- ordered MgS<sub>0.5</sub>Se<sub>0.5</sub> in No. 160, (11-20) slab, 6.2 Å film: r2SCAN theoretical smallest direct gap 3.317 eV
- Cs<sub>4</sub>Bi<sub>2</sub>AsCl<sub>3</sub> in No. 8: r2SCAN (remark: doubtful: the cell and its end members may not have kept one structure) mixing energy relative to Cs<sub>4</sub>As<sub>3</sub>Cl<sub>3</sub> and Cs<sub>4</sub>Bi<sub>3</sub>Cl<sub>3</sub> in the Cm structure 6.952 meV/atom
- Ga<sub>2</sub>AlPAs<sub>2</sub> in No. 44: HSE06@PBE theoretical smallest direct gap 2.149 eV
- CoAl3 in P4/mmm: r2SCAN lattice parameter a 2.731 angstrom, unit cell dimension c 7.397 angstrom
- scandium indium gallium oxide ScInGa<sub>2</sub>O<sub>6</sub> in No. 146: PBE (remark: doubtful) orientationally averaged effective hole mass (harmonic average) 2.063 m0
- intermetallic TaWMo in No. 156: PBE E<sub>f</sub> -0.09 eV/atom
- SeS<sub>3</sub> in No. 152: PBE0 theoretical energy band gap 2.68 eV
- CdZn7S8 in P3m1, Li substituting for Cd, 1 in 4: PBE (remark: doubtful: the moment doesn't fit the electron count, so bands are partly filled on this k-mesh) net spin magnetic moment per cell 0.534 μ_B, largest atomic spin magnetic moment 0.064 μ_B
- 2H beta-gallium(II) selenide, isolated sheet, 3 layers: PBE+D3(BJ) ⟨d<sub>NN</sub>⟩ 2.461 angstrom, geometric thickness (center to center of the outermost atoms) 20.77 angstrom, mean interlayer distance 7.980 angstrom
- intermetallic FeCo<sub>3</sub> in No. 15, (001) slab, 4.0 Å film: LDA net magnetization 1.88 μB/atom
- magnesium zinc cadmium sulfide Mg<sub>6</sub>ZnCdS<sub>8</sub> in No. 2: r2SCAN effective mass of electrons 0.35 m0
- TiTaGe<sub>2</sub>Si<sub>2</sub> in No. 5, (100) slab, 8.5 Å film: WC vacuum work function 4.24 eV